Lu4BiO4Br (space group Imma, orthorhombic), gap: HSE06, wavelength: 589, thickness: 500 by r2SCAN with independent particles and HSE06's gap => spread of the absorption onset energy E_onset between polarisations 1.08 eV, linear absorption coefficient at a wavelength of 589 nm 9.32 per μm, photovoltaic efficiency limit for an absorber thickness of 500 nm 24.9 %, electronic contribution to the relative permittivity at the independent-particle level 7.24
HfTiN2Cl2 (space group P21/m, monoclinic), gap: HSE06, wavelength: 450, thickness: 500 by r2SCAN+rVV10 with independent particles and HSE06's gap => spread of the absorption onset energy E_onset between polarisations 1.72 eV, linear absorption coefficient at a wavelength of 450 nm 2.63 per μm, photovoltaic efficiency limit for an absorber thickness of 500 nm 20.7 %, electronic contribution to the relative permittivity at the independent-particle level 5.65
orthorhombic LaRhO3, gap: HSE06, wavelength: 589, thickness: 500 by r2SCAN with independent particles and HSE06's gap => spread of the absorption onset energy E_onset between polarisations 0.09 eV, linear absorption coefficient at a wavelength of 589 nm 0.00 per μm, photovoltaic efficiency limit for an absorber thickness of 500 nm 14.8 %, electronic contribution to the relative permittivity at the independent-particle level 7.44
Hg2BrCl (space group I4mm, tetragonal), gap: HSE06, wavelength: 589, thickness: 500 by r2SCAN+rVV10 with independent particles and HSE06's gap => spread of the absorption onset energy E_onset between polarisations 0.02 eV, linear absorption coefficient at a wavelength of 589 nm 0.00 per μm, photovoltaic efficiency limit for an absorber thickness of 500 nm 0.3 %, electronic contribution to the relative permittivity at the independent-particle level 5.36, νd 11.6